According to WC, FeSi-type chromium monosilicide(001) surface (slab thickness = 6.8 Å) (remark: doubtful) has a DOS near EF (about ±0.2 eV) of 0.878 states/eV per atom.
According to rev-vdW-DF2, MoPt2-type VNi2 has a DOS near EF (about ±0.2 eV) of 0.868 states/eV per atom and an average Fermi velocity of 3.486 10⁵ m/s.
At the DFT (PBE) level, the (010) surface of Si4CGe3 (Cm) (9.2 Å film) shows a DOS near EF (about ±0.2 eV) of 0.264 states/eV per atom.
At the BLYP level, the (11-20) surface of CoAl2 (P-3m1) (6.9 Å film) shows a DOS near EF (about ±0.2 eV) of 0.815 states/eV per atom, a spin polarisation near the Fermi level of -30.80 % and a largest single-site spin moment (m_max) of 1.177 μ_B.
According to DFT (PBEsol), the (110) surface of B2 CoFe (Pm-3m) (8.0 Å film) has a DOS near EF (about ±0.2 eV) of 0.745 states/eV per atom, a spin polarisation near the Fermi level of -66.57 % and a largest single-site spin moment (m_max) of 2.805 μ_B.
According to rSCAN, the (110) surface of WGeSi (I4mm) (11.5 Å film) has a DOS near EF (about ±0.2 eV) of 0.554 states/eV per atom.
At the DFT (PBEsol) level, CoCu (P-3m1) shows a DOS near EF (about ±0.2 eV) of 0.580 states/eV per atom, an average Fermi velocity of 4.497 10⁵ m/s, a spin polarisation near the Fermi level of -43.63 %, a Hill shear modulus of 79.54 GPa, a Hill-averaged Young's modulus of 209.9 GPa and an elastic modulus C11 of 322.8 GPa.
According to LDA (VWN), W (Im-3m) has a DOS near EF (about ±0.2 eV) of 0.480 states/eV per atom and an average Fermi velocity of 8.284 10⁵ m/s.
According to DFT (PBEsol), VNbN2(110) surface (Cmc2_1) (slab thickness = 11.8 Å) has a DOS near EF (about ±0.2 eV) of 0.509 states/eV per atom.
At the DFT (PBEsol) level, PdNiBi2 (P-3m1) shows a DOS near EF (about ±0.2 eV) of 0.605 states/eV per atom, an average Fermi velocity of 6.444 10⁵ m/s, a Hill shear modulus of 32.30 GPa, a Hill-averaged Young's modulus of 87.61 GPa, an elastic modulus C11 of 134.4 GPa and an elastic modulus C12 of 82.50 GPa.
Measurements on Fe2O3 (R-3c) find an ordered moment of 5 μB (α, corundum, for Fe, approximate, neutron diffraction). At the DFT (PBE) level, Fe2O3 (ferric oxide) (R-3c) shows a DOS near EF (about ±0.2 eV) of 0.776 states/eV per atom, a spin polarisation near the Fermi level of -99.33 % and a largest single-site spin moment (m_max) of 0.937 μ_B.
At the DFT (PBE) level, CuAuSn(001) surface (I4/mmm) (slab thickness = 6.5 Å) shows a DOS near EF (about ±0.2 eV) of 0.323 states/eV per atom.